Simulation summary

1. 2H-carborundum: MACE-MPA-0 (machine-learned potential) Hill shear modulus 161.7 GPa, isotropic Young's modulus in the Voigt–Reuss–Hill (VRH) scheme 388.8 GPa, elastic stiffness c11 456.1 GPa, elastic stiffness c12 132.9 GPa, elastic stiffness c13 52.50 GPa, elastic stiffness c33 572.6 GPa [observed: SiC (phase not stated): shear modulus 174 GPa (ceramic, reaction bonded, density 3210 kg/m3); SiC (α, P63mc): Young's modulus 390 GPa (ceramic, sintered)]
2. TaSiC2 (P3m1): PET-MAD-S 1.6 (machine-learned potential) compression modulus 208 GPa
3. ScBi2GaO6 (R-3): MACE-MPA-0 (machine-learned potential) enthalpy of formation -2.1 eV/atom
4. PtNi3SiGe3 (Pm), -1% biaxial strain in the (001) plane: DFT (PBEsol) lattice parameter along the a axis 5.308 Å, lattice constant b 3.441 Å, c 5.885 Å, volumetric mass density 9.534 g/cm^3, ⟨dNN⟩ 2.336 Å, shortest Si–neighbor distance in the first coordination shell 2.233 Å
5. WO3 (P4/nmm), -1% biaxial strain in the (110) plane: SevenNet-l3i5 (machine-learned potential) strain energy per atom 4.681 meV atom⁻¹, ⟨σ∥⟩ (tension positive) -5.391 GPa
6. Cd3ZnSe3Te (P3m1): PET-OMAD-S (machine-learned potential) (remark: without LO-TO splitting) highest optical phonon frequency at Γ 216 cm^-1
7. InGa2AsSb2 (I-4m2), +1% uniaxial strain along [100]: SevenNet-l3i5+D3(BJ) (machine-learned potential) strain energy per atom 0.411 meV atom⁻¹, stress along the uniaxial loading direction (positive for tension) 0.463 GPa
8. Mn3PtN (R-3m): DFT (PBEsol) lattice parameter along the a axis 5.392 Å, c 6.554 Å, volumetric mass density 11.29 g/cm^3, ⟨dNN⟩ 2.058 Å, shortest N–neighbor distance in the first coordination shell 1.902 Å, longest N bond length in the first coordination shell 1.902 Å